Calculated properties

Crystal	Space group	System	Functional	Result
SnIrLa	Pnma	Mössbauer hyperfine parameters of 119Sn	r2SCAN	Sn Mössbauer isomer shift with respect to CaSnO3 or SnO2 1.72 mm/s; tin quadrupole splitting Δ 0.72 mm/s; Sn-site Vzz -7.86 ×10²¹ V/m²; EFG asymmetry parameter η at the Sn site 0.81
RbKOHCl	P21/m	-	r2SCAN	Rb-site Vzz 2.83 ×10²¹ V/m²; EFG asymmetry parameter η at the Rb site 0.23; modulus of the rubidium nuclear quadrupole coupling e²Qq/h 9.15 MHz; position of the highest-frequency peak in the rubidium NQR spectrum 4.61 MHz; K-site Vzz 1.93 ×10²¹ V/m²; EFG asymmetry parameter η at the K site 0.80
LaNaP2O7	Pnma	-	r2SCAN	O 2p orbital occupancy per atom 5.0; oxygen 2p band centre (filled states only, valence band top at zero) -2.61 eV
GaPdNiLa	P-6m2	-	r2SCAN	modulus of the palladium nuclear quadrupole coupling e²Qq/h 180 MHz; position of the highest-frequency peak in the palladium NQR spectrum 53.9 MHz; Ga-site Vzz 9.53 ×10²¹ V/m²; EFG asymmetry parameter η at the Ga site 0.00; modulus of the gallium nuclear quadrupole coupling e²Qq/h 39.4 MHz; position of the highest-frequency peak in the gallium NQR spectrum 19.7 MHz